Computed values

* Y2Cu2In (P4/mbm): r²SCAN resistivity times mean free path along worst axis 17.4 ×10⁻¹⁶ Ω m²
* GaPd2As (P21/c, #14): r²SCAN mean Bader basin volume (Pd) 17.1 Å³, mean Bader basin volume (Ga) 13.7 Å³, mean Bader basin volume (As) 17.2 Å³
* TiAs2O7 (C2/c, #15): r²SCAN bulk modulus 92 GPa
* AgMg4La (Pmma, #51): r²SCAN elastic constant (C44) 30.5 GPa, elastic constant (C55) 26.8 GPa, elastic constant (C66) 48.0 GPa
* IrRbIO6 (P312, #149): HSE06 calculated least direct gap 1.66 eV
* RuLi6H8 (Fm-3m, #225): r²SCAN shifted to the HSE06 gap direct absorption at 589 nm 0.00 per μm, efficiency of an ideal solar cell 0.5 μm thick by direct absorption 3.6 %
* BaAlAs2 (Immm): r²SCAN+rVV10 colour CIELAB (L*) 60, colour CIELAB (a*) 6, colour CIELAB (b*) 0.00, colour CIELAB (C*) 6
* Sn3Au6Ca2 (P-62m, #189): r²SCAN width of hyperbolic range 0.00 eV, mean interband ε2 from 800 to 2500 nm 44
* Ru2RhSr3O9 (P-3m1, #164): r²SCAN plasma frequency 3.27 eV, rms Fermi velocity 5.15 ×10⁵ m/s, resistivity times mean free path 25.8 ×10⁻¹⁶ Ω m², lowest plasma frequency 3.24 eV, highest plasma frequency 3.32 eV, resistivity times mean free path along best axis 24.3 ×10⁻¹⁶ Ω m²
* SrPt2Al (R-3m): r²SCAN nearest neighbours (Pt–Al) 2.53 Å, nearest neighbours (Sr–Pt) 3.21 Å, nearest neighbours (Sr–Al) 3.31 Å
* ScNiKCl6 (P312, #149): r²SCAN+U+rVV10 magnetisation 0.098 T
* ZnZr5Sb2 (I4/mcm, #140), 121Sb Mössbauer spectroscopy: r²SCAN isomer shift against InSb (Sb) 2.22 mm/s, quadrupole coupling (Sb) -5.32 mm/s, field gradient Vzz (Sb) 12.1 ×10²¹ V/m², field gradient's asymmetry (Sb) 0.93
* Sn2BaS4 (Pnma, #62): r²SCAN+rVV10 band centre from the valence band top (filled shells, S 3p) -2.60 eV
* C12H2Cl2N8O14 (P21/c, #14): r²SCAN+rVV10 field gradient Vzz (H) 2.64 ×10²¹ V/m², field gradient's asymmetry (H) 0.18, quadrupole coupling size (H) 0.183 MHz, highest NQR line (H) 0.145 MHz, field gradient Vzz (Cl) 39.2 ×10²¹ V/m², field gradient's asymmetry (Cl) 0.22
* AuIrLaGe2 (P4/nmm, #129): r²SCAN formation energy -0.80 eV/atom
* MnSr2BaCl8 (P2/m, #10): HSE06 calculated least direct gap 5.38 eV
* LaYRuPd (F-43m): r²SCAN states at the Fermi level 0.57 per eV per atom
* ordered Na0.5Li0.5BeF3 (C2/c, #15): r²SCAN electrons per atom (filled shells, F 2p) 5.7, band centre from the valence band top (filled shells, F 2p) -1.41 eV
* SnIn2CoO6 (R3, #146): r²SCAN+U magnetic moment 0.00 μB/atom
* AgCaGe2O6 (C2/c, #15): r²SCAN shifted to the HSE06 gap refractive index at long wavelengths 1.94, electronic permittivity 3.76, refractive index at 589 nm 2.27, birefringence at long wavelengths 0.192, birefringence at 589 nm 0.265, onset of direct absorption at 1 per μm 2.11 eV
* Zn2Rh5Hf (I4/mmm, #139): r²SCAN permittivity at 633 nm (ε1) -3.0, permittivity at 633 nm (ε2) 33
* GaPd9Hf2 (P4/mmm, #123): r²SCAN nearest neighbours (Pd–Ga) 2.76 Å, nearest neighbours (Pd–Pd) 2.76 Å, nearest neighbours (Hf–Pd) 2.77 Å
* Sr3CaTc2N6 (P-3m1): r²SCAN electron density of states mass 2.1 m_e, effective density of conduction states at 300 K 7.8e+19 per cm³, distance to the next conduction band 0.63 eV, hole mass 2.7 m_e, hole density of states mass 3.2 m_e, effective density of valence states at 300 K 1.4e+20 per cm³
* Ag7Au2 (P-62m): r²SCAN reflectance (450 nm) 75 %, reflectance (550 nm) 92 %, reflectance (633 nm) 94 %, reflectance (650 nm) 94 %
* IrRu3La2 (R-3m, #166): r²SCAN permittivity at 633 nm (ε1) -11, permittivity at 633 nm (ε2) 30
* ThAg3I2Br6 (C2/m, #12): r²SCAN+rVV10 volume 31.2 Å³/atom
* C18H32MnN2O8P2 (P-1, #2): r²SCAN+rVV10 elastic constant (C44) 4.2 GPa, elastic constant (C55) 18.5 GPa, elastic constant (C66) 10.9 GPa, elastic constant (C14) 1.0 GPa, elastic constant (C15) -8.3 GPa, elastic constant (C16) -1.2 GPa
* Al7Ag5La (Imm2, #44): r²SCAN shear modulus 55.3 GPa, Young's modulus 140 GPa, Poisson ratio 0.26, density 6.17 g/cm³, hydrostatic bulk modulus 97.9 GPa, universal anisotropy index 0.03
* Ga2Pd3Sr3 (Cmcm, #63): r²SCAN width of hyperbolic range 0.00 eV, mean interband ε2 from 800 to 2500 nm 39
* RhCoCuF6 (Pc, #7): r²SCAN+U electrons per atom (filled shells, Cu 3d) 9.4, band centre from the Fermi level (filled shells, Cu 3d) -1.74 eV, electrons per atom (filled shells, Co 3d) 7.1, band centre from the Fermi level (filled shells, Co 3d) -4.31 eV, electrons per atom (filled shells, Rh 4d) 7.3, band centre from the Fermi level (filled shells, Rh 4d) -2.45 eV
* PdIr2Zr3 (Cmmm, #65): r²SCAN permittivity at 633 nm (ε1) -6.3, permittivity at 633 nm (ε2) 14
* Li4CuP6O18 (P1): r²SCAN+U calculated least direct gap 2.46 eV